C trapped at a vacancy of Co in CoTi (Pm-3m) (C next to 2 Co and 4 Ti) was studied in PBEsol on rescaled r2SCAN geometries (remark: not checked against measurements; run without spin, though r2SCAN and PBEsol would make the crystal ferromagnetic; a site further from the vacancy may bind it more), where its binding energy of interstitial C to the vacancy (positive if they attract, without zero-point energy) equals -0.11 eV and its binding energy of interstitial C to the vacancy (positive if they attract, with zero-point energy from r2SCAN) equals -0.11 eV.
Within r2SCAN+rVV10 on rescaled r2SCAN geometries, C trapped at a vacancy of Al in PtAl2 (Fm-3m) (C next to 4 Al and 1 Pt, host Pt displaced off the lattice sites) (remark: not checked against measurements; the lowest interstitial has a host atom off its site, which may take a high barrier to reach; in the undisturbed crystal it would dissolve less, bind to vacancies more strongly and perhaps move faster) is found to have a binding energy of interstitial C to the vacancy (positive if they attract, without zero-point energy) of 0.57 eV and a binding energy of interstitial C to the vacancy (positive if they attract, with zero-point energy from r2SCAN) of 0.55 eV.